Computed values

Compound & Space group & Case & Theory & Result \\
\hline
BeAg2SnSe4 & I-4 & (100) surface, 8.8 Å film & r²SCAN & electron affinity (EA) 3.9 eV \\
Cd3Zn2S3Te2 & Cm, No. 8 & gallium-on-cadmium substitution (Ga_{Cd}) (site 3 of 3), 1 in 9 & r²SCAN & cell parameter a 7.292 Å; b 4.208 Å; cell parameter along the c axis 17.48 Å; average distance from the dopant site to its 4 nearest neighbors 2.561 Å; per-atom volume change ΔV/V_0 -0.171 % \\